Simulation summary

Formula	Space group	Functional	Remark	Formation energy [eV per atom]
CdHg2BeTe4	I-4	HSE06 hybrid DFT	-	-0.39
CaIn4BiSb	Cm	HSE06 hybrid DFT	doubtful: it relaxed to a cell whose proportions differ from the given one's by over 8%	-0.21
VHfWC3	P-3m1	DFT-LDA	doubtful: it includes the strain energy of another functional's geometry	-0.45
Ga2Al2N3As	Pmm2	LDA+SOC	doubtful: it includes the strain energy of another functional's geometry	-0.78
Hf4SiGe3	Pm	PET-MAD-S 1.6 (machine-learned potential)	-	-0.72
ZrZnCuIn	F-43m	r2SCAN meta-GGA	-	-0.18
PbCd2Te3	Pmn21	SCAN+rVV10	doubtful: it includes the strain energy of another functional's geometry	-0.34
YLuAt6	Amm2	PET-MAD-S 1.6+D3(BJ) (machine-learned potential)	-	-1.37
HfPdCuGa	F-43m	DFT-LDA	doubtful: it includes the strain energy of another functional's geometry	-0.53
MgTiAuLi	F-43m	HSE06 hybrid DFT	doubtful: it includes the strain energy of another functional's geometry	-0.29
Ca6Mg2Cu3Ag	I4mm	r2SCAN+SOC	-	-0.06
Cs2RbAsF6	Fm-3m	SOGGA	-	-2.51